Calculated properties

Task: estimate the r2SCAN-D4/SMD//B3LYP-D4 with 12 explicit outer waters result for the aqueous equilibrium [Ni(H2O)6]²⁺ + P2O7⁴⁻ ⇌ [Ni(P2O7)(H2O)4]²⁻ + 2 H2O (ligand, in any protonation state: pyrophosphate) (remark: the same calculation in ωB97M-V/SMD missed its lab check; the method's mean absolute error on like measurements is 1.9 log units).
Answer: log10 of the binding constant at 25 °C 14.3

Task: estimate the r2SCAN+rVV10 result for the reaction Si-O + HF → Si-F + H-O of one molecule with one Si-O bond in B- and P-doped silica glass with B:P:Si = 3:2:14 (simulated as Si28B6P4O75) (lowest found in a search over such bonds) (remark: barely checked against measurements; the glass is a bond-switching model; probably about 0.2 eV too low, to judge by coupled cluster on molecules).
Answer: transition-state energy (relative to the free gas and the empty glass) 0.47 eV

Task: estimate the r2SCAN on r2SCAN+rVV10 geometries result for the reaction Al-O + NH3 → Al-NH2 + H-O of one molecule with one Al-O bond in non-crystalline HfAl2O5 (at one 1.82 Å bond picked as typical, with the attacked Al bonded to 5 O, and the leaving O to 3 Al at angles of 98° and 132° to the bond) (remark: the same calculation in r2SCAN+rVV10 missed its lab check on reaction energies; a learned potential made the glass; other bonds change too; the search is unsure in glasses with a metal; the attacked bond doesn't fully break).
Answer: reaction energy (from the free gas and the empty glass, negative if favourable) 1.84 eV

Q: What does HSE06 on r2SCAN geometries give for the 24 Ga atoms in amorphous In-Ga-Zn oxide (In:Ga:Zn = 3:2:1) (defect-free, quenched sample 1) (remark: such values missed their lab check; a learned potential made the glass)?
A: The mean size of the quadrupole coupling C_Q of ⁷¹Ga (over all) is 17.5 MHz, the mean size of the quadrupole coupling C_Q of ⁷¹Ga (over the 16 bonded to 4 O) is 18.9 MHz and the mean size of the quadrupole coupling C_Q of ⁷¹Ga (over the 8 bonded to 5 O) is 14.9 MHz.

Q: What does CCSD(T)//ωB97X-D3(BJ) give for gas-phase negative ion formation via e⁻ + WO2Cl2 → WOCl2⁻ + O (remark: not checked against measurements; some of this molecule's thresholds have a large triples correction)?
A: The thermochemical threshold energy at 0 K is 5.05 eV.

Q: What does HISS give for substitutional Li on the Zn site in ZnO (net spin 1 μB at charge 0 and 0 μB at charge -1) (remark: this level is far from its measurements; this method missed its lab check)?
A: The transition level above valence band (0/-1) is 0.66 eV and the transition level below conduction band (0/-1) is 2.80 eV.
In experiments on ZnO (P63mc), the defect level above the valence band is 700 meV, or 0.7 eV (for Li, deep acceptor, from zero-phonon energy derived with Huang-Rhys factor, photoluminescence) and the defect level above the valence band is 0.85 eV (for Li, acceptor, deeper of two states, EPR).

Q: What does r2SCAN on HSE06 geometries give for interstitial Ti in monoclinic HfO2 in P21/c (charge +1, spin 1/2, about Ci symmetry, nucleus: O with 1 Ti at 2.02 Å and 3 Hf at 2.15 to 2.17 Å, 2.02 Å from the atom with the most spin, mean of 2 alike) (remark: in a test radical the isotropic part was over 25% off the all-electron value)?
A: The isotropic ¹⁷O hyperfine coupling a is -1.42 MHz and the axial ¹⁷O hyperfine coupling b (A∥ = a + 2b) is -4.01 MHz.

Q: What does RPBE//rev-vdW-DF2 give for the reaction cyclo[C(CHC)CCCHCHCH]* + O* → cyclo[C(CC)CCCHCHCH]* + OH* on Mo(321) (remark: not checked against measurements)?
A: The reaction energy (each species adsorbed separately) is 0.48 eV.

Task: estimate the r2SCAN result for B on Si's site with added H near the interface of HfO2/SiO2 on Si0.75Ge0.25(001) strained to Si (3.1 Å into the Si0.75Ge0.25 from interface 1, the upper (001) face of Si0.75Ge0.25 against SiO2) (remark: one site in one model; shallow levels aren't counted).
Answer: stable charge across the gap of Si0.75Ge0.25 0.00 e

Q: What does PBEsol at r2SCAN's lattice give for the O interstitial in 4H-SiC in P63mc (4H polytype, charge -2, C3v symmetry, atom: the defect's O, with 4 Si as neighbours) (remark: further local modes may be missing)?
A: The single-atom (Einstein) wavenumber (stiffest axis, with all other atoms held) is 649 cm-1.

Q: What does r2SCAN+rVV10 give for the reaction O-H* + TiCl4 → O-TiCl3* + HCl on amorphous RuO2 film on Ru(0001) bearing 3.8 OH/nm² (model of the native oxide on Ru) (1.57 nm² cell) (remark: not checked against measurements; one patch of a glass that a learned potential made; other bonds change too)?
A: The desorption energy of the gaseous product is 0.31 eV.

Q: What does LAK + Landauer transport give for the fcc Rh/CsCl-type NiAl interface with (111)/(110) orientation (listed from the bottom up, matched at 13:7 surface cells, strained by up to 0.8%, close-packed rows parallel) (remark: the same calculation in r2SCAN missed its lab check on sharp joins of pure metals; an idealized interface)?
A: The specific resistance is 0.644 fΩ m², the mean electron reflection probability (incident from the lower Rh) is 66.9 %, the mean electron reflection probability (incident from the upper NiAl) is 28.1 % and the Landauer conductance per area is 0.7376 ×10¹⁵ S/m².

Task: estimate the harmonic transition-state theory on rev-vdW-DF2 result for CH3CNCH2* dissociation to CH2CNCH2* + H* on the NiSi(111) surface exposing both Ni and Si (remark: this method missed its lab check on barriers).
Answer: log10 of the forward rate constant in s⁻¹ (200 °C) 2.4, log10 of the forward rate constant in s⁻¹ (300 °C) 4.2 and log10 of the forward rate constant in s⁻¹ (400 °C) 5.4

Q: What does optB88-vdW//rev-vdW-DF2 give for Mo(HCl)(NH2) adsorbed on the Mo/N-terminated (001) surface of β-Mo2N (remark: the same calculation in rev-vdW-DF2 missed its lab check; some starts fell apart, so it may be short-lived)?
A: The formation energy (against Mo(s), HCl(g), NH3(g) and H2(g)) is -0.05 eV.

Q: What does ωB97M-V//ωB97X-D3(BJ) give for gaseous ZrCpCl (name: chloro(cyclopentadienyl)zirconium) (remark: a ground state's spin is unsure)?
A: The Zr 4d share of the extra electron's orbital in the relaxed anion is 85 %, the C 2p share of the extra electron's orbital in the relaxed anion is 13 % and the root-mean-square radius of the extra electron's orbital in the relaxed anion is 1.7 Å.

Task: estimate the r2SCAN-D4//PBE0-D3(BJ) result for the gas-phase reaction TiCl3(NHiPr) → TiHCl3 + HN=CMe2 (remark: not checked against measurements; the saddle lies below the separated products).
Answer: activation enthalpy at 298 K (one step) 171.9 kJ/mol

Q: What does B2GP-PLYP-D3(BJ)//ωB97X-D3(BJ) give for the gas-phase dissociative electron attachment e⁻ + SiH2(SMe2) → SiH(SMe2) + H⁻ (remark: not checked against measurements)?
A: The thermochemical threshold energy at 0 K is 2.65 eV.

Task: estimate the ωB97M-V//r2SCAN+rVV10 result for the reaction tBuCOOH → O2CtBu* + H* (by O-H scission, opening one of the surface's Si-O bonds; tBuCOOH = pivalic acid) on amorphous SiO2 with 4.1 OH per nm² (1.45 nm² cell) (remark: not checked against measurements; one patch of a glass that a learned potential made; the slab has a lower form).
Answer: reaction energy (from the separated reactants to the adsorbed products, with the surface annealed) -0.87 eV

Task: estimate the r2SCAN result for an H atom (neighbours Zn at 1.76 Å (which has 3 O), In at 1.92 Å (4 O), Zn at 1.94 Å (4 O); nearest O at 2.58 and 2.70 Å) at an O vacancy holding one H (charge +1; as H on metal; the missing O was bonded to 1 In and 2 Zn; nearest metals Zn at 1.9 Å, In at 2.0 Å, Zn at 2.0 Å, In at 3.2 Å and Zn at 3.3 Å) in indium zinc oxide (amorphous, 1 In per 2 Zn) (remark: such values missed their lab check, which had only other elements; a learned potential made the glass).
Answer: quadrupole coupling C_Q of ²H -0.042 MHz and field-gradient asymmetry η 0.78

Task: estimate the binary-encounter-Bethe (BEB) theory on Hartree-Fock orbitals with an ωB97M-V threshold result for gaseous InMe(dmp) (name: (3-dimethylaminopropyl)(methyl)indium) (remark: not checked against measurements).
Answer: total electron-impact ionization cross section at 50 eV 21.4 Å², total electron-impact ionization cross section at 70 eV 22.7 Å², total electron-impact ionization cross section at 100 eV 22.1 Å², total electron-impact ionization cross section at 200 eV 17.6 Å², total electron-impact ionization cross section at 500 eV 10.5 Å² and total electron-impact ionization cross section at 1000 eV 6.39 Å²

Q: What does RPBE ΔSCF on r2SCAN+rVV10 geometries give for an N atom (bonded to 2 C and Zr, and to Ti of the surface; N-C 1.46 Å, N-Zr 2.20 Å, N-surface Ti 2.27 Å) of intact adsorbed ZrCp(NMe2)3 on bare TiN(100) (coverage 0.86 per nm²) (remark: its lab check passed, but had no case like this)?
A: The core-level N 1s binding energy (from the Fermi level, calibrated to one measured line) is 399.25 eV and the core-level N 1s binding-energy shift (relative to the substrate's own line) is 2.03 eV.

Q: What does RPBE give for Cu self-diffusion along the Σ11 (332)[1-10] symmetric tilt grain boundary in fcc Cu (remark: the same calculation in r2SCAN missed its lab check)?
A: The formation energy of the Cu vacancy is 0.52 eV and the formation energy of the Cu self-interstitial is 0.68 eV.

Q: What does ωB97M-V//ωB97X-D3(BJ) give for the dissociation of gaseous Ru(PF3)4 into Ru(PF3)3 and PF3 (remark: not checked against measurements; a ground state's spin is unsure)?
A: The bond dissociation energy at 0 K is 1.80 eV.

Q: What does HSE06 give for H_i in a-In-Ga-Zn-O (In:Ga:Zn = 1:3:6) (Fermi level at the conduction band minimum, against ½H2) (remark: a learned potential made the glass; not checked against measurements)?
A: The standard deviation over sites of the formation energy (charge +1) is 0.22 eV and the standard deviation over sites of the formation energy (charge -1, counting only the hydride at -1) is 0.33 eV.

Task: estimate the r2SCAN result for a Ga atom (bonded to 4 O; to 5 O without the defect; 2.36 Å from the defect) at an O vacancy (charge 0; the missing O was bonded to 1 In and 3 Ga; nearest metals Ga at 1.4 Å, Ga at 1.5 Å, Ga at 2.4 Å, In at 2.4 Å and Ga at 3.2 Å) in amorphous 1:3:2 indium-gallium-zinc oxide (remark: such values missed their lab check; a learned potential made the glass).
Answer: quadrupole coupling C_Q of ⁷¹Ga -12.6 MHz and field-gradient asymmetry η 0.67

Task: estimate the ωB97M-V//ωB97X-D3(BJ) result for gas-phase negative ion formation via e⁻ + WClBr4 → WClBr3⁻ + Br (remark: not checked against measurements; far from the other functionals).
Answer: thermochemical threshold energy at 0 K -0.59 eV

Q: What does r2SCAN+rVV10 give for clean p(2×2) Ge(100) with tilted (buckled) surface dimers and adsorbed Si2H6 (coverage 0.78 per nm², intact) (remark: at best metastable, as a reacted form is lower in r2SCAN+rVV10; some Bader basins are ill defined)?
A: The net Bader charge on the adsorbate is 0.02 e.

Task: estimate the LAK on r2SCAN geometries result for an O atom (bonded to 3 In and 1 Ga; 3.51 Å from the defect) at an O vacancy holding one H (charge -1; as H on metal; the missing O was bonded to 3 In and 1 Ga; nearest metals Ga at 1.7 Å, In at 1.8 Å, In at 2.5 Å, Ga at 3.6 Å and Ga at 3.7 Å) in indium gallium oxide (amorphous, 1 In per 1 Ga) (remark: such values missed their lab check; a learned potential made the glass; metals trap two of the electrons, and in HSE06 such forms are almost never as stable as charge +1; the sign means little, as η is near 1).
Answer: quadrupole coupling C_Q of ¹⁷O 1.53 MHz

Task: estimate the r2SCAN+rVV10 result for a 5-layer stack of WS2 in AbA BcB CbC AcA CaC stacking (sites lettered from the bottom, anions in capitals).
Answer: lattice constant (fixed at the lone layer's) 3.173 Å

Task: estimate the harmonic transition-state theory on RPBE//rev-vdW-DF2 result for the reaction SiH2CH2CHCH2* → CH2CHCH2* + SiH2* on Si-terminated CoSi2(111).
Answer: log10 of the forward rate constant in s⁻¹ (200 °C) 11.3, log10 of the forward rate constant in s⁻¹ (300 °C) 11.8, log10 of the forward rate constant in s⁻¹ (400 °C) 12.1 and log10 of the backward rate constant in s⁻¹ (300 °C, per site at unit coverages) 10.6

Task: estimate the LDA result for monoclinic (P21/c) HfO2 with C on 3.12% of the cation sites (stress-free, one quasi-random Hf31CO64 cell) (remark: not checked against measurements).
Answer: shortest edge of the pseudocubic cell 5.069 Å, middle edge of the pseudocubic cell 5.120 Å and longest edge of the pseudocubic cell 5.234 Å

Q: What does HSE06 give for amorphous indium-gallium-zinc oxide with a cation ratio of In:Ga:Zn = 5:1:6 (remark: a learned potential made the glass)?
A: The share of the lowest empty state on In is 27 %, the share of the lowest empty state on Ga is 3 %, the share of the lowest empty state on Zn is 21 % and the share of the lowest empty state on O is 49 %.